Computed values

Calculations on the band of the antisymmetric C-H stretch of CH3 bonded to Si (2 modes per cell) at the reacting site after the step SiH3CH3(g) → SiH2CH3* + H* (at the two atoms of one dimer (bare Si and bare Ge)) on clean, 2×1-reconstructed (001) face of silicon (2.4 nm² supercell) with rev-vdW-DF2 (remark: the product may have lower forms) yield an intensity-weighted harmonic frequency ΣI_iω_i/ΣI_i of 3009 cm⁻¹.